Calculated properties

Compound & Symmetry & Theory & Remark & Mean electron mass [m_e] \\
\hline
LuZn2SbSO5 & P1 & HLE17 & - & 0.37 \\
Sr$_{6}$PbO$_{8}$ & Fm$\bar{3}$m & PBEsol & - & 0.39 \\
ordered In$_{0.2}$Al$_{0.8}$Sb & R3m & PBEsol & doubtful & 0.16 \\
SrCaAlNbO$_{6}$ & F$\bar{4}$3m & vdW-DF-cx & - & 0.82 \\
ordered Rb$_{0.5}$Cs$_{0.5}$NaSe$_{0.5}$S$_{0.5}$ & Imm2 & PBEsol & - & 0.25 \\
CsKS & P4$_{2}$/mmc & PBEsol+D3(BJ) & - & 0.36 \\
ScAgSe$_{2}$ & P2/m & r2SCAN & - & 0.76 \\
RbPS2 & Cc & PBEsol & doubtful & 1.68 \\
SrS$_{3}$ & P$\bar{4}$2$_{1}$m & optB88-vdW & - & 0.63 \\
SrZn$_{2}$O$_{3}$ & Immm & r2SCAN & - & 0.30 \\
Tl$_{2}$ThSnS$_{4}$ & P2/m & r2SCAN & - & 0.34 \\
Hg$_{2}$AtBr$_{3}$ & Cm & TASK & - & 1.07 \\
LaHI$_{2}$ & R3m & rVV10 & doubtful & 1.58 \\
BaGaAlSe$_{4}$ & P4/nbm & MS0 & - & 0.34 \\
SrGeBr & R-3m & HISS & - & 0.10 \\
HfPbSi2O8 & I-4m2 & mBJ & - & 0.46 \\